Simulation summary

Crystal & Space group & Theory & Remark & ΔE_mix vs. P3m1 SrAlGeH and P3m1 PbAlGeH [meV per atom] \\
\hline
Sr2PbAl3Ge3H3 & R3, No. 146 & DFT-r2SCAN & doubtful: the cell and its end members may not have kept one structure & 0.381 \\
SrPb2Al3Ge3H3 & R3, No. 146 & DFT-PBEsol & doubtful: the cell and its end members may not have kept one structure & 6.077 \\